DFT results

Calculations on Hf4ZrS9Te (P3m1) with HSE06+D3(BJ) yield an electronic density of states near the Fermi level (within about 0.4 eV) of 0.150 states/eV per atom.